DFT results

Task: estimate the HISS result for TaTiC2 (P-6m2).
Answer: DOS within ~0.4 eV of E_F 0.239 states/eV per atom

Task: estimate the DFT (LDA) result for RuAlO4 (P21/c).
Answer: DOS within ~0.4 eV of E_F 0.589 states/eV per atom, spin polarization around the Fermi energy -12.34 % and maximum spin magnetic moment on a single atom 0.416 μB

Task: estimate the HISS result for CGe12Si3 (P3m1).
Answer: DOS within ~0.4 eV of E_F 0.027 states/eV per atom

Task: estimate the r2SCAN-L result for Fe6BGe2 (P-62m).
Answer: DOS within ~0.4 eV of E_F 0.559 states/eV per atom, spin polarization around the Fermi energy -52.39 % and maximum spin magnetic moment on a single atom 2.370 μB

Task: estimate the DFT-PBEsol result for La3EuPo4 (Pm-3m).
Answer: DOS within ~0.4 eV of E_F 0.832 states/eV per atom, spin polarization around the Fermi energy 24.76 %, polycrystalline shear modulus in the Voigt-Reuss-Hill approximation 22.11 GPa, polycrystalline Young's modulus (Hill) 57.83 GPa, Γ-point frequency of the computational cell's topmost phonon branch 133.2 cm^-1 and maximum spin magnetic moment on a single atom 6.885 μB

Task: estimate the DFT-r2SCAN result for HfSc5Ru4Ga2 (I4/mmm).
Answer: DOS within ~0.4 eV of E_F 0.392 states/eV per atom, Γ-point frequency of the computational cell's topmost phonon branch 305.9 cm^-1 and E_mix (ref. Sc3Ru2Ga and Hf3Ru2Ga, both P4/mmm) -50.51 meV/atom

Q: What does HSE12s give for ZrNi2B2 (I4/mmm)?
A: The DOS within ~0.4 eV of E_F is 0.365 states/eV per atom.

Task: estimate the PBEsol+SOC result for La3Ni2O6 (I4/mmm).
Answer: DOS within ~0.4 eV of E_F 0.486 states/eV per atom

Q: What does PBEsol+SOC give for TiNi2Al3 (P4/mmm)?
A: The DOS within ~0.4 eV of E_F is 0.573 states/eV per atom.

Task: estimate the r2SCAN+D3(BJ) result for Pt5S3Se5Te2 (P3m1) (P = 4 GPa).
Answer: DOS within ~0.4 eV of E_F 0.258 states/eV per atom

Q: What does BEEF-vdW give for ZnAg3Zr4Bi4 (I4mm)?
A: The DOS within ~0.4 eV of E_F is 0.847 states/eV per atom.

Task: estimate the DFT-PBEsol result for TaAu2Ga (Cmmm).
Answer: DOS within ~0.4 eV of E_F 0.476 states/eV per atom and Γ-point frequency of the computational cell's topmost phonon branch 151.8 cm^-1

Q: What does DFT-HSE06 give for ZnYAl4 (P-3m1) (in the unit cell of MgYAl4)?
A: The DOS within ~0.4 eV of E_F is 0.396 states/eV per atom.

Q: What does DFT-HSE06 give for Mn2FeNi9 (P-3m1)?
A: The DOS within ~0.4 eV of E_F is 0.217 states/eV per atom, the spin polarization around the Fermi energy is -3.40 % and the maximum spin magnetic moment on a single atom is 3.940 μB.

Task: estimate the DFT-HSE06 result for Zr3Sc3Ru2Pd4 (I4/mmm) (+1.6% biaxial strain parallel to (110)).
Answer: DOS within ~0.4 eV of E_F 0.495 states/eV per atom and ⟨σ_∥⟩ (tension positive) 4.104 GPa

Task: estimate the PBEsol+SOC result for TiVMoSnS8 (P2/m).
Answer: DOS within ~0.4 eV of E_F 0.552 states/eV per atom, maximum spin magnetic moment on a single atom 1.091 μB and largest orbital moment magnitude on any atom 0.027 μB